| crystal | symmetry | system | method | remark | volume per atom [Å³ per atom] |
|---|---|---|---|---|---|
| Hf5Mg intermetallic | P4/mmm, no. 123 | - | HISS | - | 23 |
| TaPd intermetallic | P4/nmm, no. 129 | +0.8% uniaxial strain along [100] | EAM (force field) | - | 17 |
| Cs2NaLiMn2Te4 | C222 | - | PET-OMat-S (machine-learned potential) | not the ground state | 35 |
| strontium scandium telluride SrScTe3 | C2/m, no. 12 | - | PBEsol | - | 35 |